First-principles data

SrAuP (#187) by PET-OMat-S (machine-learned potential) => heat of formation -0.91 eV per atom